Calculated properties

Calculations on La₂Rh₂Ag (space group P2/m) ((001) plane strained biaxially by +1.2%) with GGA-PBEsol (remark: doubtful: it relaxed to a cell whose proportions differ from the given one's by over 8%; without LO-TO splitting) yield a maximum zone-center phonon frequency (no LO-TO splitting) of 173 1/cm.
Calculations on ZnHfF6 (space group R-3) with GGA-PBEsol (remark: without LO-TO splitting) yield a maximum zone-center phonon frequency (no LO-TO splitting) of 660 1/cm.
Calculations on LaNiGa (space group P6̄m2) with MACE-MPA-0 (machine-learned potential) (remark: without LO-TO splitting) yield a maximum zone-center phonon frequency (no LO-TO splitting) of 160 1/cm.
With PET-OMat-S (machine-learned potential), we obtain for Na₆Ga₂As₃P (space group Cm) (remark: without LO-TO splitting) a maximum zone-center phonon frequency (no LO-TO splitting) of 276 1/cm.
With MACE-MPA-0 (machine-learned potential), we obtain for MgAs₂O₆ (space group C2/m) (remark: without LO-TO splitting) a maximum zone-center phonon frequency (no LO-TO splitting) of 913 1/cm.
Calculations on AgAlSe2 (space group P3m1) (+1.5% uniaxial strain along [1-100]) with GGA-PBEsol (remark: without LO-TO splitting) yield a maximum zone-center phonon frequency (no LO-TO splitting) of 357 1/cm.
Calculations on AgTaO₃ (space group C2/m) with r²SCAN (remark: without LO-TO splitting) yield a maximum zone-center phonon frequency (no LO-TO splitting) of 927 1/cm.
Calculations on Fr₂Cs₃RbH₆ (space group Cm) with GGA-PBEsol (remark: without LO-TO splitting) yield a maximum zone-center phonon frequency (no LO-TO splitting) of 710 1/cm.
Calculations on Ni6SiAs (space group P4/mmm) with HISS (remark: without LO-TO splitting) yield a maximum zone-center phonon frequency (no LO-TO splitting) of 334 1/cm.
Calculations on ZrPd₂Au (space group I4/mmm) (at 20 gigapascals) with EAM (force field) (remark: without LO-TO splitting) yield a maximum zone-center phonon frequency (no LO-TO splitting) of 244 1/cm.
With GGA-PBEsol, we obtain for InGa₄P₃As₂ (space group R3m) (+1.5% [112̄0] uniaxial strain) (remark: without LO-TO splitting) a maximum zone-center phonon frequency (no LO-TO splitting) of 371 1/cm.
With PET-OMAD-S (machine-learned potential), we obtain for PdPt₃Zn₄ (space group P4/mmm) (lattice fixed to that of PdAu₃Zn₄) (remark: without LO-TO splitting) a maximum zone-center phonon frequency (no LO-TO splitting) of 179 1/cm.
Calculations on KRhSe₂ (space group P3̄m1) with r²SCAN (remark: without LO-TO splitting) yield a maximum zone-center phonon frequency (no LO-TO splitting) of 230 1/cm.
With r²SCAN, we obtain for RbRhSe₂ (space group R3m) (remark: without LO-TO splitting) a maximum zone-center phonon frequency (no LO-TO splitting) of 229 1/cm.
With HISS, we obtain for V₄ReMo₃ (space group Fmmm) (remark: without LO-TO splitting) a maximum zone-center phonon frequency (no LO-TO splitting) of 357 1/cm.
Calculations on LiYPdSi (space group F4̄3m) with LDA (remark: without LO-TO splitting) yield a maximum zone-center phonon frequency (no LO-TO splitting) of 364 1/cm.
With r²SCAN, we obtain for In₃GaAlN₅ (space group R3m) (remark: without LO-TO splitting) a maximum zone-center phonon frequency (no LO-TO splitting) of 782 1/cm.
Calculations on SrLuAuSTe₂ (space group Cmcm) with r²SCAN (remark: without LO-TO splitting) yield a maximum zone-center phonon frequency (no LO-TO splitting) of 221 1/cm.
Calculations on PbZrP2O8 (space group P-3m1) with SevenNet-0 (machine-learned potential) (remark: without LO-TO splitting) yield a maximum zone-center phonon frequency (no LO-TO splitting) of 1124 1/cm.
With GGA-PBEsol, we obtain for Ta₂Ni₂Sn (space group Cmmm) (remark: without LO-TO splitting) a maximum zone-center phonon frequency (no LO-TO splitting) of 303 1/cm.
Calculations on LaIn₂BiTe₄ (space group P2/m) ((001) plane strained biaxially by +2.4%) with SevenNet-l3i5 (machine-learned potential) (remark: without LO-TO splitting) yield a maximum zone-center phonon frequency (no LO-TO splitting) of 106 1/cm.
Calculations on CdSiN₂ (space group I4̄2d) ((001) plane strained biaxially by -1.2%) with HSE06 (remark: without LO-TO splitting) yield a maximum zone-center phonon frequency (no LO-TO splitting) of 935 1/cm.
With GGA-PBEsol, we obtain for NiIn₂ (space group Fm3̄m) ((001) plane strained biaxially by +2%) (remark: without LO-TO splitting) a maximum zone-center phonon frequency (no LO-TO splitting) of 172 1/cm.
With r²SCAN, we obtain for SrMgZn2F8 (space group Cmmm) (+0.8% biaxial strain in the (001) plane) (remark: without LO-TO splitting) a maximum zone-center phonon frequency (no LO-TO splitting) of 500 1/cm.